DFT results

In3Ga2Sb5 in I-4m2, no. 119, (100) facet, 9.0 Å film; r²SCAN; theoretical energy gap: 0.70 eV
NbO2I in Pnma, sheet, 2 layers; HSE06+D3(BJ); theoretical energy gap: 1.74 eV
LuBiO4 in C2/c, no. 15, (010) facet, 10.9 Å film; HSE; theoretical energy gap: 2.50 eV
BaIn2Ga in Amm2, no. 38, (010) facet, 5.0 Å film; GGA-PBEsol; theoretical energy gap: 0.00 eV
CdAl4As4S in Cm, no. 8; r²SCAN; theoretical energy gap: 1.95 eV
CoAgAl2 in P-3m1, no. 164; HSE; theoretical energy gap: 0.00 eV
Rb3NbSe2Te2 in Fmm2, no. 42; HISS; theoretical energy gap: 2.43 eV
MgSc2Pd3 in P4/mmm, no. 123, (110) facet, 9.3 Å film; optB88-vdW; theoretical energy gap: 0.00 eV